Q: What does one-shot HSE06 on r2SCAN+rVV10 orbitals and geometries give for a freestanding Hf0.5Zr0.5O2 membrane with (001) faces and 6 cation layers, derived from the polar oIII polymorph (Pca2_1) (polar axis along c, alternating Hf and Zr planes, 1 OH⁻ adsorbed on the positive surface and 1 H⁺ on the negative surface per 26 Å² cell) (remark: not checked against measurements; sensitive to the arrangement of H; the k-mesh can miss a band edge)?
A: The ionization potential of the positively poled surface is 7.26 eV, the VBM depth below the vacuum level of the negative polar face is 7.12 eV, the EA (positive polar face) is 2.19 eV, the electron affinity (negative polarization face) is 2.05 eV and the calculated energy gap (counting any surface states) is 5.06 eV.

Q: What does r2SCAN+rVV10 give for MoCl5 on an unpassivated Si(100) wafer surface, p(2×2) with buckled dimers (coverage 0.85 × 10¹⁴ cm⁻², molecular state) (remark: this method missed its lab check; at best metastable, as a reacted form is lower in r2SCAN+rVV10)?
A: The adsorption energy (negative if bound) is -4.56 eV.

Q: What does r2SCAN ΔSCF on r2SCAN+rVV10 geometries give for an O atom (in C5O5W; bonded to C and W) of the adsorbed product of the step W(CO)5* → W(CO)4* + CO* (earlier: W(CO)6 dissociates at its bond to CO) on bare Rh(111) (coverage 1.01 per nm²) (remark: its lab check passed, but had no case like this; the product may have lower forms)?
A: The O 1s core-level binding energy (CLBE, Fermi-level reference, aligned to one measured peak) is 530.80 eV.

Q: What does r2SCAN meta-GGA give for an O atom (bonded to 1 In, 2 Ga and 1 Zn; 4.00 Å from the defect) at interstitial H (charge +1; as a hydroxyl; nearest metals Zn at 2.4 Å, Zn at 2.5 Å, Zn at 2.5 Å, In at 2.7 Å and Ga at 2.9 Å) in amorphous InGaZnO4 (remark: not checked against measurements; a learned potential made the glass; without the cell's charged background, about 0.2 eV higher per unit of positive charge; with the core hole its sign may differ)?
A: The O 1s BE shift (initial state only) vs. mean O BE of the defect-free film is 0.58 eV and the initial-state O 1s core-level binding energy shift relative to the same atom in the defect-free structure is 0.06 eV.

Q: What does HSE06-D3//r2SCAN+rVV10 give for atomic N adsorbed on amorphous SiO2 with 4.1 F per nm² (coverage 0.69 per nm²) (remark: not checked against measurements; distant slab atoms move, so it may depend on the cell's size; one small patch, and a learned potential made the glass; the surface is metastable, as it has a lower form; a bond of the surface opens)?
A: The adsorption energy (negative if bound) is -0.86 eV and the adsorption energy using one-half the total energy of free N2 as the zero is 4.05 eV.

Task: estimate the a mean-field microkinetic model on rev-vdW-DF2 (worse than guessing on published processes) result for Al3Ti-on-Al3Ti(110) thermal ALD (Al-terminated starting surface, TiCl4 pulse then Al(CH3)3 pulse) (doses: 10 Pa for 2 s then 100 Pa for 10 s, with 5 s purges) (remark: this model missed its lab check; saturation is unsure, as dense layers rebuild the surface; no growth of Al3Ti, with solid TiC favoured; that may be false, as this functional puts deposition too far uphill; not yet steady).
Answer: net number of Al atoms deposited per unit area per cycle at 100 °C 0.00 atoms/nm² and net number of Ti atoms deposited per unit area per cycle at 100 °C 0.00 atoms/nm²

Q: What does r2SCAN + Boltzmann transport with electron-phonon scattering give for tungsten aluminum boride MAB phase (c < a < b setting) (remark: this method missed its lab check)?
A: The phonon-limited electrical resistivity along a at 295 K is 11.8 uOhm cm, the ρ_ph along the b axis at 295 K is 56.0 uOhm cm, the ρ_ph along the c axis at 295 K is 20.3 uOhm cm, the 295 K lattice-scattering resistivity ρ_ph (harmonic mean over the three principal axes) is 19.7 uOhm cm and the carrier mean free path of the electrons at 295 K, as the ρλ product over the electron-phonon resistivity is 11.1 nm.

Q: What does optB88-vdW//rev-vdW-DF2 give for the reaction Ru(tmm)(CO)3* + O* → Ru(CO)3* + CH2C(CH2)CH2O* on Ru(0001) (tmm: trimethylenemethane) (remark: the same calculation in rev-vdW-DF2 missed its lab check; DFT didn't follow the whole path)?
A: The E_a relative to separately adsorbed reactants is 1.85 eV.